Calculated properties

DFT-r2SCAN gives the (021) orthorhombic Zn2Ge3O8 surface in Cmc21 (remark: may be polar) a surface energy of 1.25 J/m².
r2SCAN+D4 gives monoclinic ThTe3 (thorium tritelluride) in P21/m a bulk modulus of 24 GPa.
DFT-r2SCAN gives orthorhombic InGaTe2 in Pbca a density of 5.26 g/cm³, an energy above competing phases of 11 meV/atom and a cohesive energy of 2.90 eV/atom.
DFT-HSE06 predicts that ZnO in P6cc has an energy of formation of -1.44 eV per atom. Measurements on ZnO (wurtzite, P63mc) find a formation enthalpy of -350.5 kJ/mol (298.15 K).
DFT-HSE06 gives orthorhombic BaPbAl4B4O14 in Amm2 a calculated least direct gap of 6.21 eV.
HSE06 with spin-orbit coupling gives orthorhombic K6Na3Al3Sb2As4 in Ibam a band gap with spin-orbit coupling in HSE06 of 1.72 eV, a spin splitting at the valence edge in HSE06 of 0.000 meV, a linear coefficient of the valence edge's spin splitting in HSE06 of 0.00 eV Å, a share of Rashba's pattern in the valence edge's spins in HSE06 of 0.00 %, a spin splitting at the conduction edge in HSE06 of 0.000 meV and a linear coefficient of the conduction edge's spin splitting in HSE06 of 0.00 eV Å.
r2SCAN+D4 predicts that trigonal TiW7Se8S8 in P3m1 has a shear modulus of 34 GPa and a Young's modulus of 84 GPa.
DFT-r2SCAN predicts that tetragonal RuSi (ruthenium monosilicide) in I4/mmm has a net moment of 0.00 μB per atom.
DFT-r2SCAN gives the (112) tetragonal Pb15PtS32 surface in I4 a surface energy of 0.27 J/m².
DFT-r2SCAN predicts that hexagonal W8C7 in P-6m2 has a net moment of 0.00 μB per atom.
DFT-r2SCAN gives monoclinic Mg2UN3 in C2/m a calculated band gap of 1.30 eV.
G0W0 with spin-orbit coupling predicts that hexagonal BePo (beryllium polonide) in P63mc has a calculated band gap of 1.98 eV.